First-principles data

| formula | symmetry | case | functional | remark | result |
|---|---|---|---|---|---|
| rock-salt AlN | - | -1.5% uniaxial deformation along [001] | CHGNet 0.3.0+D3(BJ) (machine-learned potential) | - | energy relative to the unstrained cell 2.142 meV/atom; uniaxial stress, positive in tension -5.554 GPa |
| monoclinic Li₄SiGeS₆ | Cm | biaxial ε∥ = +3%, (001) plane | vdW-DF-cx | - | energy relative to the unstrained cell 7.375 meV/atom; mean in-plane stress, positive in tension 1.907 GPa |
| B2 RuV | - | under 12 GPa | LDA | - | density of states within about 0.2 eV of the Fermi level 1.547 states/eV per atom; mean Fermi velocity 3.238 10⁵ m/s |
| tetragonal Zn₄MgSSe₄ | I4̄m2 | - | PBEsol | - | density 4.690 g/cm³; mean distance to the nearest neighbour 2.425 Å; lattice constant a 3.982 Å; lattice constant c 28.31 Å; mean distance from the Mg site to its 4 nearest neighbours 2.544 Å |
| orthorhombic Co₂MnB₄ | Immm | up-up-down-down antiferromagnetic order | PBEsol | - | largest spin moment on one atom 1.395 μB; energy relative to the parallel start 5.752 meV per Mn atom; density of states within about 0.4 eV of the Fermi level 0.459 states/eV per atom |
| orthorhombic TiMg₂SiN₄ | Pmn2₁ | biaxial ε∥ = +0.5%, (001) plane | r2SCAN | - | energy relative to the unstrained cell 0.468 meV/atom; mean in-plane stress, positive in tension 1.469 GPa |
| monoclinic VZr₂HfN₄ | Cm | - | r2SCAN | - | volume 11.3 Å³ per atom |
| rhombohedral SnPb₄Se₂Te₃ | R3̄m | - | PBEsol | - | volume 30.9 Å³ per atom |
| triclinic NbCsI₅Cl | P1 | - | M05-2X | - | computed band gap 3.70 eV |
| In6GaAlN8 | P3m1 | +2.4% biaxial strain in the (0001) plane | r2SCAN | - | lattice constant a 7.051 Å; lattice constant c 5.482 Å; density 6.316 g/cm³; mean distance to the nearest neighbour 2.026 Å; shortest distance from N to its first shell of neighbours 1.885 Å; longest distance from N to its first shell of neighbours 2.210 Å |
| AgAlGeS4 | I-4 | +1% uniaxial strain along [001] | HSE06 | - | computed smallest direct gap 3.435 eV; hole mass (harmonic mean over directions) 1.300 m_e; median energy of the optical transitions 6.895 eV |
| monoclinic Al₃ScGa₂N₄P₂ | Cm | - | CAM-B3LYP | - | computed band gap 3.84 eV |
| orthorhombic Ge₅C | Fmmm | - | SG4 | doubtful: it includes the strain energy of another functional's geometry | formation energy 0.57 eV per atom |
| trigonal TiTa₂Si₂C₅ | P3m1 | P3m1 chemical order, 10% hetero-pairs | HSE06 | - | density of states within about 0.4 eV of the Fermi level 0.186 states/eV per atom |
| Sc5SeS4 | Immm | -0.5% uniaxial strain along [100] | HSE06 | - | volume 17.9 Å³ per atom |
| rhombohedral Ti₅Sc₃P₈ | R3̄m | - | PBEsol | - | density of states within about 0.4 eV of the Fermi level 0.501 states/eV per atom |
| monoclinic V₆PdPtSi₄ | Pm | -3% uniaxial deformation along [010], cell otherwise fixed | PET-OMat-S (machine-learned potential) | - | energy relative to the unstrained cell 10.77 meV/atom; uniaxial stress, positive in tension -8.450 GPa |
| Cu3Au-type Ir₃Zr | - | - | r2SCAN | - | elastic constant C44 212.8 GPa; Poisson's ratio (Hill average) 0.262; longitudinal speed of sound in a polycrystal 5.344 km/s; transverse speed of sound in a polycrystal 3.034 km/s; elastic Debye temperature 402.6 K |
| tetragonal Pd₃CuSr₂P₄ | P4̄m2 | biaxial ε∥ = +3%, (001) plane | LDA | doubtful | density of states within about 0.2 eV of the Fermi level 0.416 states/eV per atom |
| monoclinic ZnCd₅S₃Te₃ | Cm | - | r2SCAN | - | formation energy -0.66 eV per atom |
| Ba2Cl3Br | P-3m1 | - | HSE06 | - | volume 30.5 Å³ per atom |
| trigonal ordered Sr₀.₂₅Ca₀.₇₅Cu | P3m1 | -2% uniaxial deformation along [11̄00] | LDA | - | density of states within about 0.2 eV of the Fermi level 0.533 states/eV per atom |
| trigonal Ti₂SiCrC₄ | P3m1 | - | HSE06 | - | lowest optical phonon at the zone centre (negative if imaginary) 98.58 cm⁻¹ |
| orthorhombic AgRh₅ | Cmmm | - | LDA | - | density of states within about 0.2 eV of the Fermi level 1.753 states/eV per atom |